| Crystal | Symmetry | Method | Other spins edge below the valence band top [eV] | Other spins edge above the conduction band bottom [eV] |
|---|---|---|---|---|
| PbFe3C4O12 | C2 | r2SCAN+U | 0.17 | 0.19 |
| ZnVO(SeO3)2 | P21/c | r2SCAN+U | 0.10 | 0.22 |
| Tl2NpBr2Cl4 | C2/m | r2SCAN+U | 0.35 | 0.71 |
| CuRu3O12 | R3c | r2SCAN+U | 1.26 | 0.20 |
| Mo4GaSe4S4 | F-43m | r²SCAN | 0.10 | 0.83 |
| PdZnSrF6 | P312 | r²SCAN | 0.41 | 1.75 |
| PuInCdCl6 | P-31c | r2SCAN+U | 0.29 | 1.25 |
| LiTl2Pu3O12 | C2/m | r2SCAN+U | 0.07 | 0.10 |
| PuH2Cl6 | C2/c | r2SCAN+rVV10 | 0.34 | 1.13 |
| CaInVCl6 | P312 | r2SCAN+U+rVV10 | 0.00 | 1.20 |
| VNbAcO6 | C2 | r2SCAN+U | 1.43 | 0.68 |
| Mn5NaCl12 | C2/m | r2SCAN+U+rVV10 | 1.03 | 3.50 |
| Np3ScRb4Te8 | R-3m | r2SCAN+rVV10 | 0.80 | 0.27 |
| LiVO(PO4)·2H2O | Cmce | r2SCAN+U | 1.53 | 0.73 |
| Sn2CrKCl8 | P-1 | r2SCAN+U+rVV10 | 0.00 | 1.09 |
| MnCa2SbO6 | P-1 | r2SCAN+U | 1.23 | 1.33 |